Calculated properties

NaCuO$_{2}$ (sodium cuprate(III)) [Pnnm] / r²SCAN+U / G 39 GPa / elastic modulus (E) 99 GPa
PbPtSe$_{3}$ [Pnma] / r²SCAN+rVV10 / G 24 GPa / elastic modulus (E) 61 GPa
YAlN2 [P3121] / r²SCAN / G 90 GPa / elastic modulus (E) 229 GPa
CdO$_{2}$Sr [I4$_{1}$/amd] / r²SCAN / G 55 GPa / elastic modulus (E) 142 GPa
BiLuO$_{4}$ [Cmmm] / r²SCAN / G 73 GPa / elastic modulus (E) 189 GPa
Sb$_{2}$Se$_{3}$ (diantimony triselenide) [P-3m1] / r²SCAN+rVV10 / G 18 GPa / elastic modulus (E) 45 GPa
LiNi$_{2}$O$_{4}$ [P4$_{3}$32] / r²SCAN+U / G 72 GPa / elastic modulus (E) 187 GPa
Cs$_{2}$IrNaPt$_{3}$Te$_{6}$ [R-3m] / r²SCAN+rVV10 / G 18 GPa / elastic modulus (E) 47 GPa
AuLi$_{2}$TaTe$_{4}$ [Pma2] / r²SCAN / G 6 GPa / elastic modulus (E) 16 GPa
IrOsW$_{2}$ [Pmm2] / r²SCAN / G 166 GPa / elastic modulus (E) 431 GPa
PSiTcW [Pmm2] / r²SCAN / G 132 GPa / elastic modulus (E) 333 GPa
CuMnS$_{2}$ [I-42d] / r²SCAN / G 17 GPa / elastic modulus (E) 49 GPa
BeGeN$_{2}$ [Pmc2$_{1}$] / r²SCAN / G 159 GPa / elastic modulus (E) 381 GPa
CuHg2AlTe4 [Pmn21] / r²SCAN / G 19 GPa / elastic modulus (E) 49 GPa
RaMnO3 [P63/mmc] / r²SCAN / G 34 GPa / elastic modulus (E) 90 GPa
VOF3 [I41/a] / r²SCAN / G 15 GPa / elastic modulus (E) 37 GPa
Ba$_{10}$Te$_{24}$Th [P422] / r²SCAN+rVV10 / G 18 GPa / elastic modulus (E) 46 GPa
CuLi$_{2}$S$_{2}$Se$_{2}$V [Cmm2] / r²SCAN / G 9 GPa / elastic modulus (E) 22 GPa
W$_{2}$N (ditungsten nitride) [P6$_{3}$/mmc] / r²SCAN / G 141 GPa / elastic modulus (E) 376 GPa [experiment: W2N (fcc, Fm-3m): Young's modulus = 388 GPa (N-deficient film, residual compressive stress 1.78 GPa)]
AsRuSe [P2$_{1}$/c] / r²SCAN+rVV10 / G 104 GPa / elastic modulus (E) 254 GPa
HfTiO4 [P21] / r²SCAN / G 106 GPa / elastic modulus (E) 271 GPa
F$_{6}$FeZn$_{2}$ [C2/m] / r²SCAN+U / G 21 GPa / elastic modulus (E) 57 GPa
PdSr$_{2}$ [Pnma] / r²SCAN / G 10 GPa / elastic modulus (E) 26 GPa
Al$_{2}$BaGa$_{2}$Se$_{7}$ [Pmn2$_{1}$] / r²SCAN / G 16 GPa / elastic modulus (E) 41 GPa
AlWO4 [C2/m] / r²SCAN+U / G 153 GPa / elastic modulus (E) 385 GPa
BiSc$_{2}$Te$_{2}$ [R-3m] / r²SCAN / G 11 GPa / elastic modulus (E) 27 GPa
Na3Au5S4 [R-3m] / r²SCAN / G 9 GPa / elastic modulus (E) 25 GPa
AgCdGaTe$_{3}$ [Cm] / r²SCAN+rVV10 / G 15 GPa / elastic modulus (E) 40 GPa
N$_{12}$NaSi$_{6}$TaW$_{2}$ [P-62m] / r²SCAN / G 63 GPa / elastic modulus (E) 160 GPa
O$_{12}$Ru$_{2}$Y$_{5}$ [C2/m] / r²SCAN / G 74 GPa / elastic modulus (E) 195 GPa
Ca$_{6}$Li$_{6}$Sr [Immm] / r²SCAN / G 8 GPa / elastic modulus (E) 21 GPa
Ge$_{19}$In$_{4}$K$_{4}$ [P-43n] / r²SCAN / G 35 GPa / elastic modulus (E) 85 GPa